compound & system & functional & remark & result \\
\hline
rutile-type TiO$_{2}$ with 1 substitutional Ca on the Ti sublattice and 2 interstitial H per 16-formula-unit cell & space group P1, lowest-energy configuration sampled, fully relaxed at zero pressure, a ≤ b in the parent rutile frame & DFT (LDA) & not checked against measurements; the rutile cell can't hold a distortion that may lower it; undoped rutile TiO2 comes out much too soft; includes local shifts around the defects & avg. Ti polar shift ∥ a 0.001 Å; average Ti polar off-centering along b 0.021 Å; polar displacement parallel to c averaged over titanium sites 0.000 Å; ionic polarization calculated from formal charges 4.4 μC cm⁻² \\
Y/Ta co-substituted rutile TiO$_{2}$ (1 Y and 1 Ta per 16 f.u., each replacing one Ti) & minimum-energy configuration among those examined, no residual stress, sp. gr. Cm, rutile parent-cell axes (a ≤ b) & DFT (LDA) & not checked against measurements; the rutile cell can't hold a distortion that may lower it; functionals disagree on how polar it is; undoped rutile TiO2 comes out much too soft; includes local shifts around the defects & avg. Ti polar shift ∥ a 0.001 Å; average Ti polar off-centering along b 0.001 Å; polar displacement parallel to c averaged over titanium sites 0.016 Å \\
rutile-type TiO$_{2}$–HfO$_{2}$ superlattice with (110) interfaces & repeated bilayers of 1 and 1 cation planes, free of stress, Pm symmetry, axes follow the ideal rutile cell, labeled so that a ≤ b & r2SCAN+rVV10 & not checked against measurements; undoped rutile TiO2 comes out much too soft & avg. Ti polar shift ∥ a 0.131 Å; average Ti polar off-centering along b 0.131 Å; polar displacement parallel to c averaged over titanium sites 0.073 Å \\
Y/P co-substituted rutile TiO$_{2}$ (1 Y and 1 P per 8 f.u., each replacing one Ti) & space group P1, lowest-energy configuration sampled, fully relaxed at zero pressure, a ≤ b in the parent rutile frame & DFT-PBEsol & not checked against measurements; undoped rutile TiO2 comes out much too soft; includes local shifts around the defects & avg. Ti polar shift ∥ a 0.064 Å; average Ti polar off-centering along b 0.014 Å; polar displacement parallel to c averaged over titanium sites 0.102 Å \\
rutile-structured TiO$_{2}$ with 2 dysprosium substituted for titanium and 1 missing oxygen atom per 12 formula units & space group P1, lowest-energy configuration sampled, fully relaxed at zero pressure, a ≤ b in the parent rutile frame & r2SCAN+rVV10 & not checked against measurements; the rutile cell is partly reconstructed; the rutile cell can't hold a distortion that may lower it; undoped rutile TiO2 comes out much too soft; includes local shifts around the defects & avg. Ti polar shift ∥ a 0.037 Å; average Ti polar off-centering along b 0.048 Å; polar displacement parallel to c averaged over titanium sites 0.018 Å \\
anatase TiO2 with 2 P for Ti and 2 N for O in 8 formula units & lowest arrangement found, stress-free, space group P21, the ideal anatase cell's axes a ≤ b & DFT (LDA) & not checked against measurements; includes local shifts around the defects & avg. Ti polar shift ∥ a 0.016 Å; average Ti polar off-centering along b 0.016 Å; polar displacement parallel to c averaged over titanium sites 0.000 Å; ionic polarization calculated from formal charges 23.1 μC cm⁻² \\
periodic (111) heterostructure of alternating SrTiO$_{3}$ and SrHfO$_{3}$ perovskite layers & 2 and 2 cation planes in turn, stress-free, space group Pc, pseudocubic axes a ≤ b ≤ c & DFT-PBEsol & not checked against measurements; omits the quantum motion that keeps real SrTiO3 non-polar & avg. Ti polar shift ∥ a 0.010 Å; average Ti polar off-centering along b 0.004 Å; polar displacement parallel to c averaged over titanium sites 0.004 Å; ionic polarization calculated from formal charges 0.3 μC cm⁻² \\
SrTiO$_{3}$ with the perovskite structure & (110) film at -3% biaxial strain, space group Imm2, pseudocubic axes a ≤ b & r2SCAN+rVV10 & not checked against measurements; functionals disagree on whether it's polar; omits the quantum motion that keeps real SrTiO3 non-polar & avg. Ti polar shift ∥ a 0.025 Å; average Ti polar off-centering along b 0.025 Å; polar displacement parallel to c averaged over titanium sites 0.000 Å \\